{"compound": "α-cristobalite SiO2(101) with 4.9 single silanols per nm²", "system": "band of the umbrella of CH3 bonded to O (2 modes per cell) at the reacting site after the step O-H* + SiPh(OMe)3 → O-SiPh(OMe)2* + MeOH, 1.6 nm² cell", "method": "GGA-PBEsol", "remark": "not checked against measurements; the product may have lower forms; rough, from few k-points", "infrared intensity (per cell, summed over both in-plane directions) [km/mol]": 5.1}
{"compound": "otherwise H-covered Si(110)", "system": "band of the bend of SiH bonded to Ge (mixed with the bend of SiH bonded to three Si; one mode per cell) at the reacting site after the step SiH3* → SiH* + H2(g) (at two bonded surface atoms (Ge-SiH3 and Ge-H)), 1.3 nm² cell", "method": "rev-vdW-DF2", "remark": "not checked against measurements; the product may have lower forms", "infrared intensity (per cell, field normal to the surface) [km/mol]": 2.8}